We ran r2SCAN + SOC on electrons in Sr3Ga3Ge2TaO14 (P321, #150) and found that its Seebeck coefficient S at T = 600 K and doping concentration 1e+18 cm⁻³ is -488 uV/K, its Seebeck coefficient S at T = 600 K and doping concentration 1e+19 cm⁻³ is -293 uV/K and its Seebeck coefficient S at T = 600 K and doping concentration 1e+20 cm⁻³ is -122 uV/K.
When La(H2PO2)3·H2O (P-1) is calculated with r2SCAN and r2SCAN+rVV10, the static dielectric constant κ is 6.